DFT results

| formula | symmetry | system | method | remark | result |
|---|---|---|---|---|---|
| amorphous form of InGaZnO4 | - | Ga atom (bonded to 5 O; 3.91 Å from the defect) at an O vacancy holding one H (charge +1; as H on metal; the missing O was bonded to 3 In and 1 Zn; nearest metals Zn at 1.8 Å, In at 2.2 Å, In at 2.3 Å, In at 2.5 Å and Zn at 3.0 Å) | LAK on r2SCAN geometries | such values missed their lab check; a learned potential made the glass | ⁷¹Ga quadrupolar coupling constant C_Q 11.1 MHz |
| Ru(0001) (clean surface) | - | reaction Hf(NMe2)4 → C8H23HfN4* + H* (by C-H scission; Hf(NMe2)4 = tetrakis(dimethylamido)hafnium) at a full inhibitor layer of benzaldehyde (bound by benzaldehyde → C7H5O* + ½ H2; 2.5 per nm²), less one molecule per cell,, A = 1.57 nm², P = 10 Pa | transition-state theory on r2SCAN+rVV10 | not checked against measurements; assumes that the H is carried off; with estimated vibrations | log10 of the net rate per site in s⁻¹ at 150 °C, ignoring competing reactions -0.6; log10 of the net rate per site in s⁻¹ at 250 °C, ignoring competing reactions -1.8; log10 of the net rate per site in s⁻¹ at 350 °C, ignoring competing reactions -2.5 |
| (101) face of alpha-cristobalite SiO2 carrying 4.9 hydroxyls per square nanometre as single silanols | - | surface O atom (bonded to H and Si, and to B of the adsorbate; donating an H bond to O; 0.1 Å below the adsorbate-free surface's top heavy atom) beside intact adsorbed BCl3, adsorbed at a surface density of 0.61 × 10¹⁴ per cm² | r2SCAN on r2SCAN+rVV10 geometries | - | ground-state QTAIM charge of O -1.55 e; Bader charge of O with the core hole (hole charge included) -0.96 e |
| MoSi2 | I4/mmm | off-center O on Mo's site | RPBE + defect scattering theory | not checked against measurements; only the initial slope, as a whole at.% may add far less | orientationally averaged specific residual resistivity (dilute limit) 88.8 μΩ cm per at.% |
| (Ga, Ta) co-doped anatase TiO2 (4 Ga_Ti + 4 Ta_Ti in 8 f.u.) | - | lowest-energy configuration found, relaxed to zero stress, space group P2/c, parent anatase axes with a ≤ b | GGA-PBEsol | the same calculation in PBEsol on the r2SCAN+rVV10 structure missed its lab check | ε∞,aa 4.47; b-axis optical permittivity 4.47; high-frequency dielectric constant along c 4.51 |
| gaseous SiMeCl | - | name: chloro(methyl)silicon | ωB97M-V//ωB97X-D3(BJ) | - | Si 3p weight in the excess-electron MO of the relaxed anion 88 %; Cl 3p weight in the excess-electron MO of the relaxed anion 6 %; r.m.s. radius of the attached electron's orbital in the geometry-optimised anion 2.0 Å |
| Ni | Fm-3m, no. 225 | solute Cd on the (100) surface, (9 -1 1) vicinal slab, no reconstruction, steps ∥ [011], terraces 11.0 Å across, 1 Cd/7.3 Å of step, Cd-for-Ni substitution in the surface layer at mid-terrace | GGA-PBEsol | - | atomic magnetic moment of cadmium 0.0 Bohr magnetons |
| pristine monoclinic HfO2(-111) | - | surface Hf atom (bonded to 6 O, and to Cl of the adsorbate; 1.3 Å below the adsorbate-free surface's top heavy atom; one of 4 alike) beside reacted SiCl4 (split into Cl3Si (on Hf and O) and Cl (on Hf)), adsorbed at a surface density of 0.76 × 10¹⁴ per cm² | PBEsol ΔSCF on r2SCAN+rVV10 geometries | its lab check passed, but had no case like this; its calibration, in a metal, may not carry over; other products may be lower; less sure for a transition metal in a compound | Hf 4f7/2 BE (vs. E_vac of the adsorbate-free surface, one-point calibration to experiment) 21.35 eV |
| c-Si | - | C in an interstitial position, q = 0, C2v | RPBE at r2SCAN's lattice | - | shortest defect bond length d_C-Si from a single-k-point calculation in the 64-site supercell 1.750 Å |
| Ni2Si | Pnma, no. 62 | no deviation from stoichiometry | RPBE + transition-state theory with r2SCAN vibrations | the same calculation in r2SCAN missed its lab check on diffusion in compounds; a lower path may exist | activation energy for net-transport (not tracer) diffusion of Si along the a axis at 300 °C 2.49 eV; base-10 logarithm of the net-transport diffusion coefficient of silicon along [100], as distinct from its tracer value, in cm²/s at 100 °C -35.7; base-10 logarithm of the net-transport diffusion coefficient of silicon along [100], as distinct from its tracer value, in cm²/s at 300 °C -24.0; base-10 logarithm of the net-transport diffusion coefficient of silicon along [100], as distinct from its tracer value, in cm²/s at 400 °C -20.7 |
| TiN(111) with a complete O monolayer at the would-be N positions and 1/3 ML of H bound to O | - | N atom (in C6H20N3Sn, which has no bond to the surface; bonded to 2 C and Sn) of reacted Sn(NMe2)4 (split into C6H20N3Sn (with H2 from the slab, with no bond to the surface) and C2H7N (with H from the slab, with no bond to the surface)), adsorbed at a surface density of 1.08 × 10¹⁴ per cm² | r2SCAN ΔSCF on r2SCAN+rVV10 geometries | its lab check passed, but had no case like this; an idealized termination; other products may be lower | N 1s initial-state shift vs. the substrate line -0.90 eV |
| non-crystalline Si3N4 with 4.3 surface NH2 and 4.3 surface NH per square nanometer | - | reaction N-H* + Ge2H6 → N-GeH2(GeH3)* + H2, 1.16 nm² supercell | rev-vdW-DF2//r2SCAN+rVV10 | r2SCAN+rVV10 missed its lab check on barriers; its edge-sharing tetrahedra may be unusually reactive; one patch of a glass that a learned potential made; the slab has a lower form | ΔE‡ (from the adsorbed state) 1.78 eV; ΔE‡ relative to the separated reactants 1.36 eV |
| Ca3Al2Si2 | Immm, no. 71 | r2SCAN-optimized geometry with lattice parameters a < b < c | r2SCAN + Boltzmann transport with a constant mean free path | not checked against measurements | Δρ⊥/ρ0 (orbital, averaged over three axes, Bλ = 100 T·nm) 0.71 %; Δρ⊥/ρ0 (orbital, averaged over three axes, Bλ = 1000 T·nm) 29 %; longitudinal Lorentz-force magnetoresistance Δρ/ρ0 (three-axis mean, B × mean free path = 100 T nm) 0.45 %; longitudinal Lorentz-force magnetoresistance Δρ/ρ0 (three-axis mean, B × mean free path = 1000 T nm) 13 % |
| amorphous In-Ga-Zn oxide (In:Ga:Zn = 1:1:2) | - | O atom (bonded to 2 Ga and 1 Zn; 3.08 Å from the defect) at interstitial H (charge +1; as a hydroxyl; nearest metals Zn at 2.2 Å, Zn at 2.5 Å, In at 2.6 Å, In at 2.8 Å and In at 2.8 Å) | r²SCAN | such values missed their lab check; a learned potential made the glass | ¹⁷O NMR quadrupolar coupling parameter C_Q 5.53 MHz; η (EFG) 0.18 |
| Ge(100)-(2×1) slab fully H-capped at the dimers, one H per dimer atom | - | etch step (*Ge)2(*GeH)GeH + H2O(g) → (*Ge)(*GeH)GeH(OH) + *GeH (H2O breaking the Ge-Ge back bond), 1.28 nm² surface cell | r2SCAN+rVV10 | - | ΔZPE of activation from the adsorbed state -0.10 eV; ΔZPE of the transition state relative to the separated reactants -0.05 eV; zero-point correction to the adsorption energy before reaction 0.05 eV; change in zero-point energy from the separated reactants to the product -0.01 eV |
| Ca and V co-doped wurtzite AlN (16.7% and 8.33% of cation sites, respectively) | - | relaxed lattice parameters and positions (zero stress), one Al36Ca8V4N48 SQS, no configurational averaging | GGA-PBEsol | - | static dielectric tensor component ε11 = ε22 at constant strain (3 ∥ c) 11.01; static k value along c at fixed strain 12.81 |
| La2Pd2Pb | P4/mbm | r2SCAN structure | PBEsol + Boltzmann transport with a constant relaxation time | the same calculation in r2SCAN missed its lab check on Hall coefficients for a constant mean free path; the mean Hall coefficient's sign depends on the scattering that is assumed | ordinary low-field Hall coefficient RH for B ∥ a at 295 K (negative for electrons) 1.26 ×10⁻¹⁰ m³/C; ordinary Hall coefficient R0 in the low-field limit (T = 295 K, H ∥ c, negative for electrons) -0.888 ×10⁻¹⁰ m³/C; ordinary Hall effect (OHE) coefficient averaged over orientations at 295 K (weak field, negative for electrons) 0.546 ×10⁻¹⁰ m³/C |
| gaseous TaCl3(OiPr)⁻ | - | singlet, anion of: trichloro(isopropoxo)tantalum | ωB97M-V//ωB97X-D3(BJ) | spin-contaminated | E(triplet) − E(singlet) 0.22 eV |
| amorphous oxide with a metal composition of In:Ga:Zn = 3:2:1 | - | O atom (bonded to 2 Ga and 1 Zn; 2.97 Å from the defect) at interstitial H (charge +1; as a hydroxyl; nearest metals In at 2.6 Å, Ga at 2.6 Å, In at 2.8 Å, In at 3.1 Å and In at 3.1 Å) | r²SCAN | such values missed their lab check; a learned potential made the glass; includes a lasting rearrangement of the glass | ¹⁷O NMR quadrupolar coupling parameter C_Q 4.43 MHz; η (EFG) 0.84 |
| clean W(110) compared with amorphous SiO2 with an OH density of 4.1 nm⁻² | - | initial uptake of HfCl4 after the inhibitor benzotriazole (100 Pa; a full layer wherever it stays), precursor supplied at 10 Pa | transition-state theory on r2SCAN+rVV10 (no better than guessing on published processes) | this method missed its lab check on sticking probabilities; first steps on ideal surfaces, not a film's selectivity; one patch of a glass that a learned potential made; the limits are for a further step that takes 1 s or no time; the slab has a lower form; this approach missed its lab check on selectivity; uptake on SiO2 may be too low; uptake on W(110) may be too high | log10 uptake-rate ratio, W(110) over SiO2, at 350 °C (lower bound) -0.8; upper bound of log_10(r_W(110)/r_SiO2), r = uptake rate, at 350 °C 2.0 |
| gaseous LaMe3 | - | name: trimethyllanthanum | ωB97M-V//ωB97X-D3(BJ) | - | ΔE for cation relaxation from the neutral equilibrium structure -0.92 eV; energy change of the anion on relaxation from the neutral geometry -0.03 eV |
| elementary step SiI3N(CH3)2* → SiI2N(CH3)2* + I* on the Si-terminated (210) surface of TiSi (cell with b < c < a) | - | - | harmonic transition-state theory on rev-vdW-DF2 | this method missed its lab check on barriers | log10 of the forward rate constant in s⁻¹ at 200 °C 12.0; log10 of the forward rate constant in s⁻¹ at 300 °C 12.2; log10 of the forward rate constant in s⁻¹ at 400 °C 12.3; log10 of the reverse rate constant in s⁻¹ at 300 °C, per site at unit coverages -4.2; log10 of the reactive uptake coefficient per gas-surface collision at T = 300 °C 0.0 |
| wurtzite GaN | P63mc | Si on Ga's site next to a vacancy of N, net spin 1 μB at charge +3 and 0 μB at charge +2, in a metastable form at charge +3 | r²SCAN | one charge is never the lowest (negative U); the pair isn't bound at some charges; one charge would lose its carrier to a band | generalised configuration coordinate offset ΔQ between the +3 and +2 charge states 2.92 amu^½ Å; ΔR_max between charge states +3 and +2 0.21 Å |
| SiGe (F-43m) with P on 6.25% of the Ge sites (1.5×10²¹ cm⁻³) | - | ordered alloy, periodic array of neutral dopants, at the undoped r2SCAN lattice, no spin-orbit coupling | r²SCAN | the same calculation in HSE06 missed its lab check; the sampled k-points may miss some valleys | EF − E_VBM 1.124 eV; electron optical effective mass 0.401 m₀; unscreened plasma frequency 2.24 eV |